compound; space group; case; theory; energy relative to the unstrained cell [meV/atom]; uniaxial stress, positive in tension [GPa]
trigonal As2 Mg1 O6; #162; -2.4% [11-20] uniaxial strain, lateral dimensions fixed; TPSS; 7.030; -8.684
rhombohedral ordered Ge0.625Si0.375; #160; uniaxial strain ∥ [11-20]: +2.4%; PET-OMAD-S (machine-learned potential); 4.128; 2.529